r2SCAN meta-GGA gives SrNi4Si4 (space group I4/m) a V/N of 14.6 Å³ per atom.

HSE06 hybrid DFT predicts that LiTiVO4 (space group Imma) has a calculated energy gap of 2.14 eV.